First-principles data

With LDA, we obtain for tetragonal Li2SrGa2 [I4/mmm] (ε_biax = +2% in the (001) plane) a density of electronic states g(E) within roughly 0.2 eV on either side of the Fermi level of 0.319 states/eV per atom.

Calculations on Pb3TeO6 [P21/m] with rev-vdW-DF2 yield a formation energy per atom of -1.16 eV atom⁻¹.

Calculations on CdMgC2S6 [R-3] (-0.5% biaxial strain in the (0001) plane) with revTPSS yield a computed E_g^dir of 1.452 eV.

Calculations on Cd4P2Se [P-6m2] with r²SCAN yield a formation energy per atom of -0.22 eV atom⁻¹.

Calculations on hexagonal TaMo3S8 [P-6m2] (ε_biax = -0.5% in the (0001) plane) with LDA yield a density of electronic states g(E) within roughly 0.4 eV on either side of the Fermi level of 0.173 states/eV per atom.

Calculations on trigonal GeSi7C4 [P3m1] with LDA yield a computed VBM–CBM gap of 0.00 eV.

With GGA-PBEsol, we obtain for cubic GeC7 [P-43m] a cell volume per atom of 7.2 Å3/atom.

Calculations on tetragonal Pb2TiSnO6 [P4/mmm] with GGA-PBEsol (remark: doubtful) yield an average electron effective mass of 0.70 m₀.

Calculations on orthorhombic AlBN2 [Pmma] with rev-vdW-DF2 yield a cell volume per atom of 11.7 Å3/atom.

Calculations on Ti4Co5Ni [P4/mmm] with LDA (remark: doubtful: it includes the strain energy of another functional's geometry) yield a formation energy per atom of -0.32 eV atom⁻¹.

Calculations on monoclinic GeSi5N8 [Pm] ((001) in-plane biaxial strain of -4.5%, no out-of-plane cell relaxation) with GGA-PBE yield a mean nearest-neighbor separation of 1.703 Å, a d_min(Si–first shell) of 1.687 Å and a longest Si–neighbour distance in the first coordination sphere of 1.728 Å.

Calculations on rhombohedral SrHg4S5 [R-3m] with GGA-PBEsol yield a mass density of 8.073 g/cc, a mean nearest-neighbor separation of 2.767 Å, a lattice constant a of 3.975 Å, a cell parameter along the c axis of 47.35 Å and a mean distance between the mercury site and the 6 closest atoms of 2.756 Å.